Simulation summary

- CuTi2O5 in C2/c: HSE theoretical band gap 3.47 eV
- C₁₁H₁₂CuMoN₂O₉P₂ in P-1, no. 2: HSE theoretical band gap 3.69 eV
- InSiS₃ in C2/m, no. 12: HSE theoretical band gap 2.29 eV
- Ca3ZnN in Pm-3m: r²SCAN theoretical band gap 0.42 eV
- CuSe in F-43m: r²SCAN theoretical band gap 0.00 eV
- Sc₇IrBr₁₂ (scandium iridium bromide) in R-3, no. 148: r²SCAN+rVV10 theoretical band gap 0.11 eV
- Na₂SrCaCl₆ (sodium strontium calcium chloride) in R3, no. 146: HSE theoretical band gap 6.88 eV
- C₁₀H₁₉Br₂N₃ in P2₁, no. 4: HSE theoretical band gap 4.16 eV